First-principles data

| Compound | Symmetry | Theory | Elastic constant C33 [GPa] | Elastic constant C44 [GPa] | Poisson's ratio (Hill average) |
|---|---|---|---|---|---|
| CsRbF2 | P4/mmm | PBEsol | 83.73 | 3.36 | 0.339 |